Calculated properties

r2SCAN run on cubic Co21Al2B6 (Fm-3m), dilute Au impurity finished: dissolution energy of gold = 0.89 eV, solution energy of Au referenced to its chemical potential at saturation = 0.89 eV, Au solute misfit volume ΔV = 6.3 Å3
r2SCAN run on epsilon-ditungsten carbide, dilute Au impurity finished: dissolution energy of gold = 2.61 eV, solution energy of Au referenced to its chemical potential at saturation = 2.61 eV, Au solute misfit volume ΔV = 4.1 Å3